α-cristobalite SiO2(101) surface with 4.9 single silanol groups per nm², band of the rock of CH3 bonded to N (mixed with the antisymmetric N-C stretch of CH3 bonded to N; the 2nd highest in wavenumber of 3 such; one mode per cell) at the reacting site before the step O-Hf(C5H5)(NMe2)(OH)* + H2O → O-Hf(C5H5)(OH)2* + HNMe2 (earlier: HfCp(NMe2)3 binds at O-H and loses NMe2 as HNMe2, then H2O replaces the grafted group's NMe2 with OH, releasing HNMe2), cell area 1.6 nm² / r²SCAN+rVV10 (remark: not checked against measurements) / surface-normal component of the infrared intensity per cell 3.5 km/mol